At the HISS level, interstitial O near SiO₂ on Si-strained Si₀.₇₅Ge₀.₂₅(001) (1.8 Å into the Si₀.₇₅Ge₀.₂₅ from interface 1, 2 Si neighbours at charge 0, 2 Si at charge -2) (remark: one site in one model; one charge is only metastable; its rebonding leaves an atom further out short of a bond; the defect moves or rebonds away from this site; its depth differs with its charge; the same calculation in HSE06 missed its lab check) shows a transition level above valence band of Si0.75Ge0.25 (0/-1) of 4.26 eV. At the DFT (r2SCAN) level, an O vacancy with added N near the interface of HfO2/SiO2 on Si0.75Ge0.25(001) strained to Si (within the amorphous SiO₂ network, 0.1 Å beyond interface 1, where the upper (001) surface of Si₀.₇₅Ge₀.₂₅ joins it) (remark: one site in one model; one charge is only metastable; the same calculation in HSE06 missed its lab check) shows a transition level above valence band of Si0.75Ge0.25 (+1/0) of -0.88 eV.